The reaction [C2H3O2]* + HfCp2Me2 → Me* + [C2H3O2]Hf(C5H5)2Me* (HfCp2Me2 = bis(cyclopentadienyl)dimethylhafnium) at a full inhibitor layer of acetic acid (bound by AcOH → C2H3O2* + ½ H2; 7.6 per nm²) on clean ruthenium (0001) surface (1.57 nm² surface unit cell) was studied in optB88-vdW//r²SCAN+rVV10 (remark: not checked against measurements; from a constrained structure, not a true saddle), where its transition-state energy (relative to the separated reactants) equals 4.35 eV and its activation barrier (from the adsorbed state) equals 4.97 eV.
The reaction O-[C3H9Si]* + Ru(EtCp)2 → O-Ru(EtCp)* + [C3H9Si]EtCp (Ru(EtCp)2 = bis(ethylcyclopentadienyl)ruthenium) at a full inhibitor layer of (dimethylamino)trimethylsilane (bound by SiMe3(NMe2) + H* → SiC3H9* + C2H7N; 3.1 per nm²), less one molecule per cell, on (-111) facet of monoclinic HfO2 bearing 2.3 terminal and 2.3 bridging hydroxyl (OH) groups per square nanometer (1.31 nm² surface unit cell) was studied in optB88-vdW//r²SCAN+rVV10 (remark: not checked against measurements; from a constrained structure, not a true saddle; the reference layer relaxed to a lower form), where its transition-state energy (relative to the separated reactants) equals 3.54 eV and its activation barrier (from the adsorbed state) equals 4.37 eV.